| formula | symmetry | case | theory | magnetization M [μB/atom] |
|---|---|---|---|---|
| Ni8Sn | I4/mmm, tetragonal | under biaxial strain of -3% in the (001) plane | HSE03 | 0.60 |
| Mn2RhB2 | Cmmm, orthorhombic | under +3% shear between [010] and [001] | DFT (LDA) | 0.96 |